Simulation summary

Al4Se3S (P3m1), on the lattice of Ga4Se3S by PBE+D3(BJ) -> mean distance to the nearest neighbour 2.432 Å, mean distance from the Al site to its 4 nearest neighbours 2.464 Å
TaNbC₂ (No. 44), keeping the TaMoC₂ lattice by PBEsol -> mean distance to the nearest neighbour 2.218 Å, mean distance from the Nb site to its 6 nearest neighbours 2.219 Å